Computed values

PET-OMat-S+D3(BJ) (machine-learned potential) predicts that a free-standing 2D crystal of 3R-molybdenum diselenide (space group #160) (5L) has a cleavage energy E$_{cl}$ of 0.5 J/m2. In experiments on ZnSnAs2 (I-42d), a = 5.851, c = 11.704 Å (chalcopyrite, 298 K) and the density is 5.53 g/cm³ (298 K, pycnometry). PBEsol gives chalcopyrite zinc tin arsenide (space group #122) a cell length a of 5.845 angstrom, a c-axis lattice parameter of 11.75 angstrom, a D$_{calc}$ of 5.527 g/cc, a mean nearest-neighbour distance of 2.495 angstrom and a minimum distance between any two atoms of 2.452 angstrom. PBEsol predicts that a $\mathrm{Bi_{Mg}}$ center in CdMgTe$_{2}$ (space group #156) (1/9 substitution) (remark: doubtful) has a total spin moment per cell of 0.494 Bohr magnetons and a highest spin moment of any atom of 0.109 Bohr magnetons. r2SCAN+D3(BJ) gives a free-standing 2D crystal of BiSb$_{3}$Se$_{4}$Te$_{2}$ (space group #6) (layer number N = 1) a hole effective mass m$_{h}$* harmonically averaged over directions of 0.720 m₀. LDA predicts that niobium diselenide (NbSe$_{2}$) (space group #194) has a density of states N(E) averaged over approximately E$_{F}$ ± 0.4 eV of 0.595 states/eV per atom. PET-OMat-S (machine-learned potential) predicts that a neutral Te-on-Mo antisite in ZrMoTe8 (space group P422) (40-atom cell, from the pure elements) has an E$_{form}$ of 2.1 eV. r²SCAN predicts that Ge$_{2}$SeTe (space group #8) has a cell length a of 13.73 angstrom, a cell parameter along the b axis of 4.063 angstrom and a c-axis lattice parameter of 11.89 angstrom. PBEsol predicts that the (110) surface of TaTiC2 (space group P4/mmm) (6.6 Å film) (remark: doubtful: it includes the strain energy of another functional's geometry) has a surface energy per unit area of 1.8 J/m2.